Simulation summary

V<sub>3</sub>B<sub>2</sub> (P4/mbm), point defect Cu<sub>V</sub> (6-fold site), doped with 8.33% copper
functional: MS-PBEl
D(E) averaged from about 0.4 eV below to about 0.4 eV above E<sub>F</sub>: 0.478 states/eV per atom

In<sub>2</sub>Si<sub>2</sub>TeS<sub>5</sub>, freestanding sheet
functional: HSEsol
theoretical bandgap energy: 2.43 eV

GaIn<sub>3</sub>Sb<sub>2</sub>PAs (Pm)
functional: vdW-DF
remark: doubtful: it includes the strain energy of another functional's geometry
energy of mixing ΔE<sub>mix</sub> (reference states: GaIn<sub>3</sub>P<sub>3</sub>As and GaIn<sub>3</sub>Sb<sub>3</sub>As, both in space group Pm): 25.56 meV per atom

CsCrTe<sub>2</sub> (R-3m)
functional: DFT (LDA)
theoretical largest energy gap near the Fermi level: 0.341 eV
theoretical ε(lowest unoccupied) − ε(highest occupied): 0.341 eV

(010) TlCdBr<sub>3</sub> surface (Pnma), d<sub>slab</sub> = 4.1 Å
functional: DFT-r2SCAN
specific surface energy: 0.12 J m-2

CsPdO6I (P312)
functional: DFT-PBEsol
volume: 17.4 A^3/atom

(10-10) Pd<sub>2</sub>NiAu surface (R-3m), d<sub>slab</sub> = 6.4 Å
functional: DFT-PBEsol
specific surface energy: 1.70 J m-2

Fe<sub>3</sub>Co<sub>3</sub>Pt<sub>2</sub>Ni<sub>2</sub> (P4mm)
functional: DFT-PBEsol
elastic stiffness constant C<sub>13</sub>: 219.1 GPa
elastic stiffness constant C<sub>33</sub>: 261.1 GPa
elastic stiffness constant C<sub>44</sub>: 147.7 GPa
max. atomic spin moment m<sub>s</sub>: 2.790 Bohr magnetons
Voigt-Reuss-Hill Poisson ratio ν<sub>VRH</sub>: 0.348
longitudinal sound speed in the polycrystalline material: 5.308 km s⁻¹

CdIrAl2 (Cmcm)
functional: PET-MAD-S 1.6 (machine-learned potential)
E<sub>form</sub>: -0.44 eV/atom

NbCoAs (Pnma), (010) surface, 5.6 Å film
functional: DFT-PBEsol
D(E) averaged from about 0.2 eV below to about 0.2 eV above E<sub>F</sub>: 1.003 states/eV per atom

LiTlCl<sub>4</sub> (C2/m), neutral point defect Li<sub>i</sub>, simulation box of 36 atoms
functional: rVV10
theoretical largest energy gap near the Fermi level: 1.136 eV
theoretical ε(lowest unoccupied) − ε(highest occupied): 0.000 eV

Hf<sub>3</sub>ZrMo<sub>4</sub>Si<sub>4</sub> (Pm)
functional: AM05
remark: doubtful: it includes the strain energy of another functional's geometry
E<sub>form</sub>: -0.78 eV/atom

MgHfNi<sub>4</sub> (F-43m), neutral point defect H<sub>i</sub>, simulation box of 24 atoms
functional: DFT-r2SCAN
maximum displacement of a host atom from its unrelaxed position: 0.108 Å

InAlGa6Sb8 (Pm, No. 6), middle impurity pair
functional: TPSSh
theoretical largest energy gap near the Fermi level: 0.644 eV
theoretical ε(lowest unoccupied) − ε(highest occupied): 0.644 eV

PtAgF<sub>6</sub> (R-3), neutral point defect Vac<sub>Pt</sub>, 32-atom cell, chemical potentials of the pure elements
functional: DFT (LDA)
defect formation enthalpy ΔH<sub>f</sub>: 6.59 eV

Sc<sub>2</sub>WRh<sub>9</sub> (P4/mmm), point defect Cd<sub>Sc</sub>, 1 in every 8 substituted
functional: DFT-HSE06
ΔE<sub>sub</sub>: 2.91 eV

Sc<sub>2</sub>PdPt<sub>8</sub>Bi (Cm), closely spaced impurity pair
functional: BEEF-vdW
D(E) averaged from about 0.4 eV below to about 0.4 eV above E<sub>F</sub>: 0.522 states/eV per atom

TlMo<sub>2</sub>O<sub>2</sub>Cl<sub>7</sub> (P-1), neutral point defect Vac<sub>O</sub> (site 1 of 2), 24-atom cell, chemical potentials of the pure elements
functional: TM
remark: doubtful: it includes the strain energy of another functional's geometry
defect formation enthalpy ΔH<sub>f</sub>: 4.01 eV

NbW<sub>3</sub>Se<sub>8</sub> (Imm2), point defect Fe<sub>W</sub> (site 1 of 2), 1 in every 6 substituted
functional: DFT-HSE06
D(E) averaged from about 0.4 eV below to about 0.4 eV above E<sub>F</sub>: 0.029 states/eV per atom

Ag<sub>3</sub>VS<sub>3</sub>Se (R3m), point defect Cd<sub>Ag</sub>, 1 in every 12 substituted
functional: GAM
total magnetization of the cell: 1.001 Bohr magnetons
max. atomic spin moment m<sub>s</sub>: 0.905 Bohr magnetons

ordered GaSe<sub>0.625</sub>S<sub>0.375</sub> (P3m1), neutral point defect Vac<sub>Se</sub> (site 4 of 5), 48-atom cell, chemical potentials of the pure elements
functional: r2SCAN+D3(BJ)
defect formation enthalpy ΔH<sub>f</sub>: 3.02 eV

D019 Ti<sub>3</sub>In (P6<sub>3</sub>/mmc), point defect As<sub>In</sub>, doped with 16.7% arsenic
functional: DFT-r2SCAN
lattice parameter a: 5.854 Å
lattice constant c: 4.745 Å
average distance from the dopant site to its 12 nearest neighbors: 2.861 Å
volume change per atom: -2.253 %

Ba<sub>2</sub>Pt<sub>4</sub>NiGe<sub>3</sub> (P-4m2)
functional: r2SCAN+rVV10
D(E) averaged from about 0.4 eV below to about 0.4 eV above E<sub>F</sub>: 0.719 states/eV per atom

(001) ZrTaO<sub>4</sub> surface (P2<sub>1</sub>/c), d<sub>slab</sub> = 5.3 Å
functional: DFT-r2SCAN
work function: 4.04 eV